First-principles data

YPd3H (P63/mmc) by PBEsol → electrical resistivity due to phonon scattering at room temperature along the least resistive direction 5.00 micro-ohm cm, ρ_max/ρ_min over crystal directions 5.54, electron-phonon resistivity at 77 K in the Ziman approximation 1.86 micro-ohm cm, temperature coefficient of the phonon-limited resistivity at room temperature 0.373 % per K, Drude scattering time τ at room temperature 33.9 fs, plasma frequency (PBEsol) 3.62 eV